Computed values

formula, symmetry, system, functional, remark, result
Ge4 Ru7, "Imm2, no. 44", -, MACE-MPA-0 (machine-learned potential), -, average volume per atom 14.5 Å³/atom
Se8 Si1 V4, "F-43m, no. 216", -, GGA-PBEsol, -, formation energy from the elements -0.70 eV/atom
NiAg2Mn2O6, R-3, -, HSE, not the ground state, maximum local spin moment 3.021 μ_B
Pt1 S6 Se2 Zr3, "R-3m, no. 166", -0.8% uniaxial strain along [0001], DFT-LDA, doubtful: the gap is so narrow that the bands may be crossed or inverted, theoretical minimum direct energy gap 0.293 eV
Al2 Ga2 Lu3 N7, "R3m, no. 160", -, r2SCAN+SOC, -, average electron effective mass 0.33 m_0
Mg2 Ni2 Si3, "C2/m, no. 12", at 8 GPa, GAM, -, average volume per atom 12.6 Å³/atom
Zr3Ge4, Cmcm, -, GGA-PBEsol, -, density of states within about 0.4 eV of the Fermi energy 0.415 states/eV per atom
S7 Se1 Sn1 Zn7, "P3m1, no. 156", -, PBEsol+D3(BJ), -, average volume per atom 20.0 Å³/atom
Pb3Se2Te, P2/m, -, WC, -, theoretical minimum direct energy gap 0.223 eV
Bi1 Cl6 Cr1, "C2, no. 5", spins parallel, rVV10, -, lattice constant a 6.563 Å; unit-cell parameter b 11.42 Å; lattice parameter c 6.149 Å; volumetric mass density 3.658 g/cm3; average nearest-neighbor distance 2.427 Å
Al2 W1 Zr2, "P4/mbm, no. 127", -, HSE, -, bulk elastic modulus 147 GPa
Ag6 As1 P1 S6, "R3, no. 146", at 1 GPa, r²SCAN, -, average electron effective mass 0.47 m_0
Cu3 Si1 Te4, "I-42m, no. 121", -, r²SCAN, doubtful: it includes the strain energy of another functional's geometry, formation energy from the elements -0.15 eV/atom
Ni1 Pd2 Sn1, "P4/nmm, no. 129", -, GGA-PBEsol, -, average volume per atom 14.6 Å³/atom
Pt1 S6 Sn1 Ta1, "P3m1, no. 156", -, r2SCAN+rVV10, -, "volumetric mass density 6.157 g/cm3; average nearest-neighbor distance 2.474 Å; lattice constant a 3.527 Å; lattice parameter c 17.20 Å; ⟨dNN⟩ (Ta site, 6-fold coordination) 2.500 Å"
LaV2, P6/mmm, -, GGA-PBEsol, not the ground state; doubtful, density of states within about 0.2 eV of the Fermi energy 1.609 states/eV per atom; average vF 2.633 10⁵ m/s
Ag1 Al2 Se4, "P-42m, no. 111", -, MACE-MPA-0 (machine-learned potential), -, Voigt–Reuss–Hill shear modulus 12.29 GPa; Hill-averaged Young's modulus 31.16 GPa; elastic stiffness constant C11 27.69 GPa; elastic stiffness constant C12 18.33 GPa; elastic stiffness constant C13 16.76 GPa; elastic stiffness constant C33 45.92 GPa
As1 F5 Fr2 O1, "I4mm, no. 107", at 6 GPa, r2SCAN+D3(BJ), -, average volume per atom 17.7 Å³/atom
Bi4 Sc5 Se1, "I4/m, no. 87", -, PET-OMAD-S (machine-learned potential), -, minimum optical phonon frequency ω_min at the Γ point (imaginary modes negative) 44.53 cm-1
Ge4 Lu3 Sc1, "Cm, no. 8", "+2% biaxial strain in the (010) plane, other dimensions held", HSE, -, theoretical band-gap energy 0.00 eV
C2 Si1 Ta6, "P-6, no. 174", -, PET-MAD-S 1.6 (machine-learned potential), -, average volume per atom 14.1 Å³/atom
CrAu6In, P4/mmm, spins ferromagnetic, rSCAN, -, density of states within about 0.4 eV of the Fermi energy 0.373 states/eV per atom; spin polarization near the Fermi level 6.41 %; maximum local spin moment 3.964 μ_B
MnPtPd2, P4/mmm, -, DFT-LDA, -, density of states within about 0.2 eV of the Fermi energy 1.045 states/eV per atom; spin polarization near the Fermi level 29.33 %; Voigt–Reuss–Hill shear modulus 86.24 GPa; Hill-averaged Young's modulus 229.5 GPa; elastic stiffness constant C11 296.0 GPa; elastic stiffness constant C12 182.5 GPa
P1 Se3 Te1, "P21/m, no. 11", at 6 GPa, MS2, -, reflectivity at 589 nm 43.53 %; refractive index n (λ = 589 nm) 2.928; extinction coefficient at 589 nm 2.305; refractive index n (λ = 193 nm) 1.142; extinction coefficient at 193 nm 2.303